Computed values

formula & symmetry & system & theory & remark & result & observed \\
\hline
Mn4 Pd3 Pt1 & I4/mmm, #139 & -3.6% [100] uniaxial strain & DFT-PBEsol & doubtful & strain-induced change in total energy 8.654 meV atom⁻¹ & - \\
N2 Si1 Zn1 & R3m, #160 & biaxial ε∥ = -0.5%, (10-10) plane & BLYP+D3(BJ) & - & computed band-gap energy 0.85 eV & - \\
Ag4 Ni1 Pd1 & Pmmm, #47 & with the lattice vectors of PtPdAg4 & PBEsol+SOC & - & density of electronic states g(E) within roughly 0.2 eV on either side of the Fermi level 0.556 states/eV per atom & - \\
In1 S1 & Pnnm, #58 & - & DFT-PBEsol & - & computed band-gap energy 0.81 eV & band gap = 2.07 eV (β, orthorhombic, indirect) \\
Al1 Hg2 I4 In1 & P1, #1 & biaxial ε∥ = +1.5%, (001) plane & DFT-PBEsol & - & volume per atom 37.5 A^3/atom & - \\
Pb3Sn2HgTe6 & C2/m & - & DFT-r2SCAN & without LO-TO splitting & highest optical phonon frequency at Γ 112 cm⁻¹ & - \\
Ag1 Pd2 Pt1 & P4/mmm, #123 & - & DFT (LDA) & - & frequency of the lowest Γ-point optical mode (negative values denote imaginary frequencies) 90.31 cm⁻¹ & - \\
Cs2 Lu1 S4 Sc1 & P-3m1, #164 & - & HSE12 & - & computed smallest valence-to-conduction band gap at the same k-point 4.040 eV & - \\
As1 Ca1 N1 Ni1 & P4/nmm, #129 & - & DFT-PBEsol & - & compression modulus 112 GPa & - \\
B3 Mo1 & R-3m, #166 & - & DFT-r2SCAN & - & frequency of the lowest Γ-point optical mode (negative values denote imaginary frequencies) 247.7 cm⁻¹ & - \\
MgCu4P2 & P42/mnm & - & DFT-PBEsol & - & frequency of the lowest Γ-point optical mode (negative values denote imaginary frequencies) 80.90 cm⁻¹ & - \\
Rb2La2SSe3 & P3m1 & - & DFT-r2SCAN & - & E_form -2.12 eV/atom & - \\